{"formula": "cubic Sc2O3", "sg": "No. 206", "case": "zirconium at the scandium position, substitutional site 8a, coordination number 6 with O ligands, mean bond length at the site 2.12 Å", "xc": "DD-RSH-CAM", "remark": "this method missed its lab check on levels", "E_ZPL (hole capture, initial charge 0) [eV]": 5.97, "lattice relaxation energy for hole capture by the 0 charge state [eV]": 1.14, "mean phonon energy ħω for hole capture at q = 0 [meV]": 69, "lower bound on the Huang–Rhys factor S for hole capture in charge state 0": 16.5, "ΔEb (classical, nonradiative hole capture, q = 0) [eV]": 5.14, "emission peak energy for radiative hole capture in charge state 0 [eV]": 4.83}
{"formula": "one additional Ru atom in an H-free amorphous SiOC network with 9% C", "case": "Fermi energy at midgap", "xc": "DD-PBE0 on r2SCAN geometries", "remark": "not checked against measurements; the glass is a bond-switching model", "charge state with the lowest formation energy [e]": 0.00}